Crystal; Symmetry; Theory; Density of states within about 0.2 eV of the Fermi energy [states/eV per atom]
Ge3C; C2/m; GFN1-xTB (tight binding); 0.245